Calculated properties

## C₁₀H₁₄O₄Pt [P1̄]
rVV10 results
remark: doubtful
electron effective mass: 2.79 m_0

## Be1 Li2 Si1 Te4 [P1]
r²SCAN results
electron effective mass: 0.54 m_0

## ordered Mg₀.₅Cd₀.₅Te [R3m]
LDA results
electron effective mass: 0.10 m_0

## C₄H₈N₂O₂Se [P1̄], +3% uniaxial strain along [010]
r2SCAN+D3(BJ) results
remark: doubtful
electron effective mass: 3.80 m_0

## Al2 As3 B4 N3 [Amm2], on the lattice of Ga2B4N3As3
r2SCAN+D3(BJ) results
electron effective mass: 0.47 m_0

## MgZn6S6Se [R3m], +2% biaxial strain in the (0001) plane, other dimensions held
GGA-PBEsol results
electron effective mass: 0.16 m_0

## Al2 Ba1 Fe2 O7 [P6₃/m], at 4.5 GPa
GGA-PBEsol results
remark: doubtful: the gap is so narrow that the bands may be inverted
electron effective mass: 3.38 m_0

## F6 Si1 Sr1 [R3̄]
optPBE-vdW results
electron effective mass: 0.55 m_0

## O6 Pb1 Sn1 Ti2 [Amm2], -1.5% uniaxial strain along [100]
r²SCAN results
remark: doubtful
electron effective mass: 1.30 m_0

## C10H8BrNO2S [P-1]
mBEEF results
electron effective mass: 1.95 m_0

## As1 Cl2 F1 [Cm]
r2SCAN+D3(BJ) results
remark: doubtful: it relaxed to a cell whose proportions differ from the given one's by over 8%
electron effective mass: 1.11 m_0

## half-Heusler TiPtGe [F4̄3m], +0.75% uniaxial strain along [110]
TASK results
remark: doubtful
electron effective mass: 0.56 m_0

## As2 K1 Mg4 P1 [P4/mmm]
r²SCAN results
electron effective mass: 0.40 m_0

## Ba2 O3 Zn1 [P3̄m1]
vdW-DF-C09 results
electron effective mass: 0.32 m_0

## pyrite-type GeN₂, -1% uniaxial strain along [111]
GGA-PBEsol results
remark: doubtful
electron effective mass: 0.51 m_0

## C₁₄H₁₂N₂O₄ [P1̄], -1.6% biaxial strain in the (001) plane
r2SCAN+D3(BJ) results
remark: doubtful: the cell may not be fully relaxed
electron effective mass: 3.23 m_0

## CsSrCO3F [P-6m2], -2% biaxial strain in the (11-20) plane
GLLB-SC results
electron effective mass: 0.55 m_0

## O11 Sc2 Si4 [P1̄], +0.8% uniaxial strain along [100]
rev-vdW-DF2 results
electron effective mass: 1.22 m_0

## cubic ScPb₂TaO₆ [Fm3̄m]
GGA-PBEsol results
electron effective mass: 0.27 m_0

## Mg5 S1 Te5 Zn1 [P3m1]
r2SCAN+SOC results
electron effective mass: 0.20 m_0

## Al1 H1 O5 S1 [C2/c]
HSE results
electron effective mass: 0.48 m_0

## K1 La1 O6 Sn2 [I4̄2m], +2% biaxial strain in the (001) plane, other dimensions held
GGA-PBEsol results
electron effective mass: 0.31 m_0

## Be1 S1 Te3 Zn3 [R3m]
HSE results
electron effective mass: 0.26 m_0

## C1 I2 Se4 [Pna2₁], at 6 GPa
LDA results
electron effective mass: 0.31 m_0